Computed values

Al3CuCo in No. 160, (11-20) surface plane, 5.5-Å-thick slab by PBEsol+DMFT => long-time d-shell moment in the paramagnet (maximum over sites) 1.144 Bohr magnetons, max. instantaneous d moment 1.650 Bohr magnetons, mass enhancement factor 2.345
SnW2S5Te in No. 8, nanosheet, N = 2 layers by HISS => calculated bandgap energy 0.78 eV
CsNaHgS2 in Cmme, In substituting for Hg, 1 in 6 by LDA => total magnetic moment per cell 0.921 Bohr magnetons, maximum local spin moment 0.319 Bohr magnetons
CuScSSe in No. 12, (001) surface plane, 11.7-Å-thick slab by LDA => calculated bandgap energy 0.99 eV
RuYSb2 in No. 129, (101) surface plane, 11.8-Å-thick slab by r²SCAN+SOC => near-Fermi-level density of states (DOS, window half-width ≈ 0.2 eV) 0.379 states/eV per atom
ScCo6Ge6 in P6/mmm, (10-11) surface, 7.5 Å film by HSE => calculated bandgap energy 0.00 eV
ReMoS4 in No. 59 by r²SCAN+D3(BJ) => unit-cell edge length a 3.147 Å, b 12.27 Å, lattice parameter c 5.507 Å, calculated density 6.413 g/cc, average nearest-neighbor distance 2.381 Å, average layer-to-layer distance 6.132 Å
AuAsTe in No. 8 by GGA-PBEsol (remark: without LO-TO splitting) => highest phonon wavenumber at q = 0 (without LO–TO splitting) 174 cm-1
Co2RhLa6 in No. 162 by HSEsol => near-Fermi-level density of states (DOS, window half-width ≈ 0.2 eV) 0.725 states/eV per atom
Cr2As in P4/nmm by r²SCAN (remark: doubtful) => unit-cell edge length a 3.824 Å, lattice parameter c 6.351 Å [observed: a = 3.618, c = 6.35 Å (C38)]
Pt3TiSe8 in No. 164, neutral vacant Se site (VSe) (site 3 of 4), vs. pure elements, 36 atoms/cell by rVV10 => energy of formation 1.98 eV
Ba4Sb3 in No. 220, Sr incorporated on the Ba sublattice (SrBa), 1-in-16 replacement by LAK => near-Fermi-level density of states (DOS, window half-width ≈ 0.4 eV) 0.949 states/eV per atom
AlPd4YMg2 in No. 166, (10-10) surface plane, 6.5-Å-thick slab by HSE => WF 3.52 eV
Bi2Te3 in Pnma, sheet, 1 layer by r²SCAN+D3(BJ) => hole conductivity effective mass (directional harmonic mean) 0.818 mₑ
GaPtCa in No. 187, neutral antisite Pt on the Ga sublattice (PtGa), 36 atoms per supercell by r²SCAN => avg. 1NN radial relaxation around the defect (+ outward, − inward) 0.144 Å, max. displacement of host atoms 0.177 Å
CuZrGe in No. 62, Sc incorporated on the Zr sublattice (ScZr), 1-in-8 replacement by HSE => substitution energy -0.05 eV